First-principles data

Task: estimate the rev-vdW-DF2//r²SCAN+rVV10 result for the reaction N(surface) + 2 H2O(g) → 2 O(surface) + NH3(g) + 1/2 H2(g) on initially bare ZrN(100) after substitution of 9.5 N per nm², each by 2 O (A = 0.84 nm² per surface cell) (remark: not checked against measurements; a rebuilt layer, which a real surface needn't reach; the slab may be too thin).
Answer: avg. reaction energy, zero to current coverage -2.73 eV and mean energy change of the reaction on going from 7.2 nm⁻² to this coverage -2.77 eV

Q: What does r²SCAN with semicore states give for an O atom (bonded to 1 In and 2 Ga at 1.91 to 2.29 Å) in amorphous 3:2:1 indium-gallium-zinc oxide (defect-free, melt-quenched sample 4) (remark: such values missed their lab check; a learned potential made the glass; the sign means little, as η is near 1)?
A: The ¹⁷O C_Q is -4.48 MHz.

Q: What does PBEsol give for BAs [F4̄3m, cubic] (sheared along [11̄0] on (110), cell otherwise free to relax) (remark: not checked against measurements; another distortion may set in much earlier)?
A: The γ_eng at τ_peak is 38.5 %.

Q: What does r²SCAN with half a core hole give for an O atom (neighbours Ga at 1.90 Å (which has 4 O), Ga at 1.93 Å (4 O), Ga at 1.97 Å (4 O); 1.5 Å from the defect) at an O vacancy (charge +2; the missing O was bonded to 3 Ga; nearest metals Ga at 1.4 Å, Ga at 2.2 Å, Ga at 2.4 Å, Ga at 3.4 Å and Ga at 3.5 Å) in amorphous In-Ga oxide (In:Ga = 1:5) (1 eV broadening, energy scale calibrated to ZnO's measured peak) (remark: such values missed their lab check; a learned potential made the glass; the structure isn't a minimum in HSE06; includes a lasting rearrangement of the glass)?
A: The onset energy of the oxygen K-edge NEXAFS spectrum at the 0.25 Mb level is 532.67 eV, the absorption-weighted mean photon energy ⟨E⟩ at the O K edge from 528 to 548 eV is 538.91 eV, the O K-edge XANES peak energy (peak 1 of 2) is 535.6 eV and the energy of the 2nd of 2 peaks in the O K-edge XANES is 545.9 eV.

Q: What does HSE06 (partly with r²SCAN force constants) + T-matrix give for Fᵢ in ZB InAs (q = -1) (remark: not checked against measurements; the defect's scattering is probably a little low; a charged defect's resonance can depend on the cell's size)?
A: The f_res,min from the phonon scattering phase shifts, sharp or broad resonance is 1.5 THz.

Task: estimate the rev-vdW-DF2 result for the band of the N-H stretch of NH bonded to Hf and Si (one mode per cell) at the reacting site after the step N-H* + N-HfCl3* → (N)2HfCl2* + HCl (earlier: HfCl4 binds at N-H and loses Cl as HCl) on β-Si3N4(0001) with 6.0 NH2 and 6.0 NH per nm² (1.5 nm² cell) (remark: such values missed their lab check in r2SCAN+rVV10; the product may have lower forms).
Answer: harmonic normal-mode frequency 3343 cm-1

Task: estimate the rev-vdW-DF2 result for the band of the Si-O stretch of O bonded to Hf and Si (mixed with the Hf-O stretch of O bonded to Hf and Si; one mode per cell) at the reacting site before the step O-Hf(C5H5)2Cl* + H2O → O-Hf(C5H5)2(OH)* + HCl (earlier: HfCp2Cl2 binds at O-H and loses Cl as HCl) on α-cristobalite SiO2(101) with 4.9 single silanols per nm² (1.6 nm² cell).
Answer: average length of the bonds undergoing the stretching vibration 1.616 Å

Task: estimate the RPBE on r²SCAN geometries result for Li_Si in Ti₃SiC₂ [P6₃/mmc, hexagonal] (remark: not checked against measurements).
Answer: heat of solution of lithium (references: bulk Li and bulk Si) 1.32 eV

Q: What does r2SCAN give for Si vacancy (V_Si) diffusion in RuSi [Pm3̄m, cubic] (matrix self-diffusion) (remark: not checked against measurements; activation energies built on it missed their lab check)?
A: The 3D migration barrier is 1.91 eV.

Task: estimate the r2SCAN result for an O atom (bonded to 4 In; 2.94 Å from the defect) at an O vacancy (charge 0; the missing O was bonded to 3 In and 1 Ga; nearest metals In at 1.5 Å, Ga at 1.8 Å, In at 2.3 Å, In at 2.4 Å and Zn at 3.0 Å) in amorphous In-Ga-Zn oxide (In:Ga:Zn = 3:1:2) (remark: such values missed their lab check; a learned potential made the glass; it may ionize in a larger cell).
Answer: ¹⁷O C_Q -2.46 MHz and quadrupole asymmetry parameter η 0.58

Q: What does HSE06 give for polar orthorhombic (Pca21) ZrO2 with Eu on 6.25% of the cation sites and compensating vacancies on 1.56% of the O sites (stress-free, one quasi-random Zr30Eu2O63 cell, single domain, axis 1 the long one and 3 along the polarization as counted from fluorite) (remark: not checked against measurements)?
A: The C44 is 76 GPa, the C55 is 70 GPa and the C66 is 106 GPa.

Q: What does r²SCAN-D4//ωB97X-D3(BJ) give for Pt(CH₃)₂(cod) + Si₂Cl₆ → Pt(SiCl₃)(CH₃)(cod) + SiCl₃CH₃ (silylation, gas phase) (cod: 1,5-cyclooctadiene) (remark: not checked against measurements)?
A: The heat of reaction ΔH at 298 K is -144.6 kJ/mol.

Q: What does HSE06+D3(BJ)//r²SCAN+rVV10 give for an adsorbed In2 cluster on the basal plane of monolayer 1T-HfS₂ (no chemical reaction with the support) (remark: the same calculation in r2SCAN+rVV10 missed its lab check; the program warned about an electronic state)?
A: The energy of the heaped or upright form relative to the flat-lying form is 1.34 eV.

Task: estimate the rev-vdW-DF2//r²SCAN+rVV10 result for a neutral Si atom on Al's site in clean AlSb (110) facet (lateral cell area of 1.61 nm²) (remark: r2SCAN+rVV10 missed its lab check).
Answer: surface segregation energy from the 6th atomic layer, negative if favorable -0.56 eV, E_seg (layer 6 → layer 2), negative if favorable -0.30 eV, segregation energy from the 6th to the 3rd atomic layer, negative if favorable -0.28 eV and E_seg(6→4), negative = favourable -0.14 eV

Task: estimate the r²SCAN on r²SCAN+rVV10 geometries result for the reaction In-O + HCl → In-Cl + H-O of one molecule with one In-O bond in In₂O₃ (amorphous) (one 2.33 Å bond, chosen for its low-lying saddle point, between the attacked In (bonded to 6 O) and the leaving O (bonded to 4 In, at 105°, 120° and 134° to the bond)) (remark: the same calculation in r2SCAN+rVV10 missed its lab check on reaction energies; a learned potential made the glass; other bonds change too; the search is unsure in glasses with a metal; the molecule falls apart with no barrier; includes a lasting rearrangement of the glass).
Answer: energy change on reaction, starting from the free gas and the gas-free glass (negative when favoured) 0.28 eV

Q: What does rev-vdW-DF2 give for the surface reaction CHCHO_ads → HCO_ads + CH_ads over Ir(100)?
A: The breaking C–C bond length in the transition state is 1.88 Å, the magnitude of the imaginary frequency at the transition state in the rigid-slab approximation is 480 cm-1, the net QTAIM charge on the adsorbate in the transition state is -0.52 e and the ΔE_ZPE‡ for the forward reaction is -0.08 eV.

Task: estimate the r²SCAN on r²SCAN+rVV10 geometries result for an unsupported 6-cation-layer HfO₂ (1̄11) slab cleaved from the monoclinic P21/c phase (H₂O uptake: 2 per 44 Å² per face) (remark: not checked against measurements).
Answer: ΔE vs. bulk m-phase (P21/c) and free H₂O at 0 K 50.2 meV per cation

Q: What does HSE06 give for O_i near the SiO₂/4H-SiC(0001) and (000-1) interfaces (structure model 3) (0.7 Å into the amorphous SiO2 from interface 1, the Si face, (0001), of 4H-SiC against SiO2, bonded to 1 C + 1 Si at charge +2, bonded to 2 Si at charge -2) (remark: one site in one model; a metastable level; this method missed its lab check; includes rebonding)?
A: The vertical (+1 → 0) level relative to the valence band maximum of 4H-SiC is 1.72 eV, the E_rel (q: +1 → 0, after the vertical transition) is 1.43 eV and the mass-weighted distortion ΔQ (+1/0) is 2.3 amu^½ Å.

Q: What does RPBE//rev-vdW-DF2 give for the reaction AlH2F* → AlHF* + H* on Al-terminated Ni2Al3(10-11)?
A: The activation barrier relative to the adsorbed reactant is 0.41 eV and the ETS − E(gas-phase reactant) is -1.46 eV.

Task: estimate the RPBE on r²SCAN geometries result for Ir on Ru's site in Ru2Al3 [I4/mmm] (remark: not checked against measurements).
Answer: heat of solution of iridium (references: bulk Ir and bulk Ru) -0.66 eV

Task: estimate the PBEsol result for the band of the antisymmetric C-H stretch of CH2 bonded to C and N (2 modes per cell) at the reacting site before the step O-H* + O-SiH2(NEt2)* → (O)2SiH2* + HNEt2 (earlier: SiH2(NEt2)2 binds at O-H and loses NEt2 as HNEt2) on amorphous InGaZnO₄ with 6.9 OH/nm² (A_cell = 1.2 nm²) (remark: not checked against measurements; one small patch, and a learned potential made the glass; rough, from few k-points).
Answer: IR band intensity per simulation cell (sum over both field directions parallel to the surface) 18 km/mol

Q: What does harmonic transition-state theory on rev-vdW-DF2 give for IrCl(CO)₃* → Ir(CO)₃* + Cl* on Al/Ir-terminated IrAl(110) with 5.9 preadsorbed CH₃ per nm² (lateral cell area: 1.02 nm²) (remark: this method missed its lab check on clean surfaces' barriers; the saddle has no imaginary mode on a rigid slab; may be too fast, as any rise to the separated fragments isn't counted)?
A: The log₁₀ of the forward rate constant kf (s⁻¹) at 200 °C is 8.9, the log₁₀ of the forward rate constant kf (s⁻¹) at 300 °C is 9.6, the log₁₀ of the forward rate constant kf (s⁻¹) at 400 °C is 10.0 and the log10(reaction probability per collision from the gas) at 300 °C, site blocking by the layer ignored is 0.0.

Task: estimate the optB88-vdW//rev-vdW-DF2 result for the reaction MoO(acac)2(OH)* → MoO2(acac)2* + H* on Mo(111) (acac: acetylacetonate) (remark: this method puts whole depositions too far uphill; close to its periodic image, so may depend on the cell's size).
Answer: reaction energy with each species adsorbed separately 0.24 eV

Q: What does r²SCAN-D4/SMD//B3LYP-D4 give for H₃PO₄-mediated Si-O bond rupture of Si((CH₂)₃NH₂)(OH)₂-OSiH₃ in aqueous solution, a cluster model of a low-dielectric-constant film or silane monolayer (3 additional explicit water molecules, 1 M etchant, associative mechanism) (remark: this method missed its lab check)?
A: The Gibbs energy change ΔG for forming the prereaction complex from the separated reactants at 25 °C is -30.0 kJ/mol, the ΔG(separated reactants → intermediate adduct) at 25 °C is 10.5 kJ/mol, the relative Gibbs energy of TS2 (Si-O cleavage and H transfer, 25 °C, separated reactants = 0) is 24.1 kJ/mol and the relative Gibbs energy of the post-reaction complex (25 °C, separated reactants as zero) is -30.1 kJ/mol.